We ran DFT-PBEsol on a neutral Re antisite on the Sc site (next to 12 Re, 1 Sc and 3 U) in Sc3URe8 (space group P3m1, trigonal) (36-atom simulation cell) and found that its electronic DOS in a window of about ±0.4 eV centered on the Fermi energy is 1.090 states/eV per atom, its spin polarization P close to the Fermi level is 4.77 %, its net μ_spin per cell is 1.754 Bohr magnetons and its largest local spin magnetic moment μ_spin is 0.454 Bohr magnetons.
When a P atom occupying a Se lattice site (site 3 of 4) in TaMo3Se8 (space group Pmm2, orthorhombic) (substitution level 1/16) is calculated with HSE06+D3(BJ) (remark: doubtful: the cells may differ in a second way, such as a distortion that only some of them made, so their differences needn't come from the stated change), the electronic DOS in a window of about ±0.4 eV centered on the Fermi energy is 0.231 states/eV per atom.
We ran DFT (LDA) on TiNb2V2B6 (space group Cmmm) and found that its electronic DOS in a window of about ±0.4 eV centered on the Fermi energy is 0.269 states/eV per atom.
When Ta11Nb (space group Cmmm) is calculated with MN15-L, the electronic DOS in a window of about ±0.4 eV centered on the Fermi energy is 1.279 states/eV per atom.
We ran r²SCAN+SOC on Ag7Cu2 (space group R-3, rhombohedral) (remark: doubtful) and found that its electronic DOS in a window of about ±0.4 eV centered on the Fermi energy is 0.235 states/eV per atom.
When a Bi atom occupying a vanadium lattice site (site 2 of 3) in V3SnO8 (space group P2, monoclinic) (substitution level 1/6) is calculated with DFT-HSE06, the electronic DOS in a window of about ±0.4 eV centered on the Fermi energy is 0.001 states/eV per atom, the net μ_spin per cell is 4 Bohr magnetons and the largest local spin magnetic moment μ_spin is 1.578 Bohr magnetons.
When Fe3CoNi12 (space group P4/mmm, tetragonal) is calculated with DFT-HSE06, the electronic DOS in a window of about ±0.4 eV centered on the Fermi energy is 0.228 states/eV per atom, the spin polarization P close to the Fermi level is -2.18 % and the largest local spin magnetic moment μ_spin is 3.544 Bohr magnetons.
When Sr substituting for Yb in MgYbGa4 (space group P-6m2) (1 in 6) is calculated with DFT-r2SCAN (remark: doubtful), the electronic DOS in a window of about ±0.4 eV centered on the Fermi energy is 0.930 states/eV per atom.
We ran DFT-r2SCAN on IrPtPd2Ge4 (space group Pm) and found that its electronic DOS in a window of about ±0.4 eV centered on the Fermi energy is 0.276 states/eV per atom, its modulus of rigidity (Hill average) is 67.09 GPa, its Hill-averaged Young's modulus is 176.5 GPa, its mixing enthalpy with respect to Pmn21 IrPdGe2 and Pmn21 PtPdGe2 is -0.881 meV/atom, its Poisson's ratio (Voigt–Reuss–Hill average) is 0.316 and its longitudinal wave speed cL in a polycrystal is 4.641 km s⁻¹.
When a Ga atom occupying a Sn lattice site (next to 4 Ag, 2 Cu and 8 Ni) in Ni8AgCu3Sn4 (space group P4/mmm, tetragonal) (substitution level 1/8) is calculated with DFT-PBEsol, the electronic DOS in a window of about ±0.4 eV centered on the Fermi energy is 0.570 states/eV per atom.
We ran DFT-r2SCAN on a Bi atom occupying a Sb lattice site (site 2 of 2) in CaRhSb2 (space group R3m, rhombohedral) (substitution level 1/16) and found that its electronic DOS in a window of about ±0.4 eV centered on the Fermi energy is 0.381 states/eV per atom.
When a neutral vacancy on the B sublattice in CaRh2B2 (space group Fddd, orthorhombic) (30-atom simulation cell) is calculated with DFT-r2SCAN, the electronic DOS in a window of about ±0.4 eV centered on the Fermi energy is 0.233 states/eV per atom.
We ran DFT-r2SCAN on a neutral vacancy on the Ag sublattice (next to 9 Ag and 3 Se) in Ag5Se (space group P-62m, hexagonal) (36-atom simulation cell) and found that its electronic DOS in a window of about ±0.4 eV centered on the Fermi energy is 0.207 states/eV per atom.
We ran DFT-HSE06 on a Fe atom occupying an Al lattice site (site 2 of 5) in TiAl3 (space group I4/mmm, tetragonal) (4.17% Fe-doped) and found that its electronic DOS in a window of about ±0.4 eV centered on the Fermi energy is 0.289 states/eV per atom, its spin polarization P close to the Fermi level is 16.57 %, its net μ_spin per cell is 1.611 Bohr magnetons and its largest local spin magnetic moment μ_spin is 3.274 Bohr magnetons.
We ran HISS on Ba4SnPbBi5 (space group Pm) and found that its electronic DOS in a window of about ±0.4 eV centered on the Fermi energy is 0.341 states/eV per atom and its mixing enthalpy with respect to P2/m Ba4Sn2Bi5 and P2/m Ba4Pb2Bi5 is -1.160 meV/atom.
When a neutral vacancy on the Mo sublattice (8-fold site) in TiMo (space group Pmmn, orthorhombic) (32-atom simulation cell) is calculated with DFT-HSE06, the electronic DOS in a window of about ±0.4 eV centered on the Fermi energy is 0.701 states/eV per atom.